ZnS (zinc sulphide) [P6₂22], (101̄2)-oriented surface; r²SCAN+rVV10; ionization energy 6.24 eV; vs experimental value: ZnS (phase not stated): ionisation energy = 7.5 eV
(112̄0)-oriented HgGa₄As₄S surface [R3m]; r²SCAN+rVV10; ionization energy 5.41 eV
(110)-oriented Dy₃GaO₆ surface [Cmc2₁]; r²SCAN (remark: 4f levels left out); ionization energy 5.62 eV
(112̄2)-oriented GaThSbO₆ surface [P312]; r²SCAN; ionization energy 6.66 eV
(010)-oriented BaZn₂O₃ surface [Cmc2₁]; GGA-PBEsol; ionization energy 4.72 eV
(010)-oriented CsNdHgSe₃ surface [Cmcm]; r²SCAN (remark: 4f levels left out); ionization energy 3.25 eV
(010)-oriented MgSbF₅ surface [C2/c]; r²SCAN; ionization energy 7.74 eV
(101̄1)-oriented TiNb₃O₆ surface [R3̄]; r²SCAN+U; ionization energy 4.61 eV
K4OsO5 [C2], (001) surface; r²SCAN; ionization energy 1.27 eV
(110)-oriented CeNiTeO₆ surface [P4₂nm]; r²SCAN+U; ionization energy 6.78 eV
(111)-oriented Ca₂HfO₄ surface [Pbam]; r²SCAN; ionization energy 4.93 eV
(112)-oriented ZrSn₄O₁₀ surface [P1̄]; r²SCAN; ionization energy 7.71 eV
(001)-oriented Pb₄La₂O₇ surface [P1̄]; r²SCAN+rVV10; ionization energy 4.90 eV
(001)-oriented Ag₂CdSnTe₄ surface [I4̄2m]; r²SCAN; ionization energy 5.18 eV
(105)-oriented tetragonal strontium bismuth tantalate surface; r²SCAN+rVV10; ionization energy 6.60 eV
(130)-oriented Sr₂BiVO₆ surface [Cmc2₁]; r²SCAN; ionization energy 4.79 eV
LaAuO3 [Pbcm], (100) surface; r²SCAN; ionization energy 5.03 eV
K2MgTe2 [Ibam], (010) surface; r²SCAN+rVV10; ionization energy 4.22 eV
Ba₂TiO₄ (barium orthotitanate) [P2₁/c], (001)-oriented surface; r²SCAN+rVV10; ionization energy 4.59 eV
(110)-oriented K₂Sb₄S₇ surface [C2/c]; r²SCAN+rVV10; ionization energy 5.28 eV
NaScTe2 [R-3m], (10-14) surface; r²SCAN; ionization energy 4.94 eV
(110)-oriented thortveitite-type scandium pyrogermanate surface [C2/m]; r²SCAN+rVV10; ionization energy 7.71 eV
AgCu2SbSe4 [I-42m], (001) surface; r²SCAN; ionization energy 5.10 eV
Mg4CdS5 [R3m], (11-20) surface; r²SCAN; ionization energy 6.35 eV